formula & space group & case & method & HSE06 gap at a Fock exchange fraction of 50% [eV] \\
\hline
Cs2AgAu & Fm-3m, no. 225 & share: 50 & HSE06 with 50% exact exchange & 0.33 \\